Cu$_{2}$Al$_{3}$ [P-3m1, trigonal], randomly distributed substitutional Al on Cu sites, 15% of Cu sites, equivalent to 6.0 per 100 total lattice sites by DFT (PBEsol) (remark: a cell changed shape, which a film might not allow; it may no longer have this structure) → shortest Cu–Cu distance 2.57 Å, minimum Cu–Al nearest-neighbor distance 2.36 Å, shortest Al–Al distance 2.51 Å